Calculated properties

Formula & Symmetry & Method & Result \\
\hline
Mn4MoN5 & R3m, No. 160 & r2SCAN meta-GGA & computed energy gap 0.00 eV \\
Y7Mg22 & R3m, No. 160 & r2SCAN meta-GGA & magnetization M 0.00 μ_B/atom \\